First-principles data

## AgV4Te8 (R-3m)
r²SCAN+rVV10 results
N(EF) with SOC: 0.39 per eV per atom